Simulation summary

Calculations on rhombohedral Y4C2SeS in R3m ((1,1) superlattice) with PET-OMat-S+D3(BJ) (machine-learned potential) yield a bulk modulus of 103 GPa.